{"formula": "Sc4Sb2PS", "sg": "P2/m", "case": "neutral v_Sb center (site 1 of 2), 32 atoms/cell", "xc": "DFT-PBEsol", "density of states within about 0.4 eV of the Fermi energy [states/eV per atom]": 0.456}
{"formula": "cubic Laves phase Ir2U", "xc": "DFT (LDA)", "density of states within about 0.4 eV of the Fermi energy [states/eV per atom]": 1.839, "spin polarisation of the electronic states near the Fermi level [%]": 23.35, "maximum local spin moment [μ_B]": 0.775}
{"formula": "Ce2Fe12Co5", "sg": "R-3m", "case": "neutral Ce-on-Co antisite (10-fold site), 38-atom cell", "xc": "DFT (r2SCAN)", "remark": "doubtful", "density of states within about 0.4 eV of the Fermi energy [states/eV per atom]": 0.953, "spin polarisation of the electronic states near the Fermi level [%]": -65.24, "net spin magnetisation per cell [μ_B]": 70.13, "maximum local spin moment [μ_B]": 2.829}
{"formula": "TaBaO3", "sg": "Pm-3m", "xc": "DFT (r2SCAN)", "density of states within about 0.4 eV of the Fermi energy [states/eV per atom]": 0.236, "isotropic shear modulus μ (Hill approximation) [GPa]": 99.78, "Young's modulus (Voigt–Reuss–Hill average) [GPa]": 255.9, "elastic stiffness c11 [GPa]": 374.0, "elastic stiffness c12 [GPa]": 107.0, "elastic stiffness c44 [GPa]": 82.00}
{"formula": "Pt2Se3Te", "sg": "P3m1", "case": "neutral v_Pt center (site 2 of 4), 36 atoms/cell", "xc": "r²SCAN+D3(BJ)", "density of states within about 0.4 eV of the Fermi energy [states/eV per atom]": 0.306}
{"formula": "NiPd2CoFeMn3", "sg": "C2/m", "xc": "DFT (r2SCAN)", "density of states within about 0.4 eV of the Fermi energy [states/eV per atom]": 0.510, "spin polarisation of the electronic states near the Fermi level [%]": -45.67, "maximum local spin moment [μ_B]": 3.897}
{"formula": "Hf3Ta2S5Se5", "sg": "P3m1", "xc": "HSE06+D3(BJ)", "density of states within about 0.4 eV of the Fermi energy [states/eV per atom]": 0.256}
{"formula": "Ga3Ru2Mg3", "sg": "P-62m", "case": "neutral Ga_Mg center, 24 atoms/cell", "xc": "SCAN", "density of states within about 0.4 eV of the Fermi energy [states/eV per atom]": 0.463}